Calculated properties

LaYMg2Ag4 in R-3m by r²SCAN => optical dielectric constant (real part, 633 nm) -6.2, imaginary part of the dielectric function at 633 nm 12
IrSi2Y in Immm, orthorhombic by r²SCAN => optical dielectric constant (real part, 633 nm) 5.6, imaginary part of the dielectric function at 633 nm 14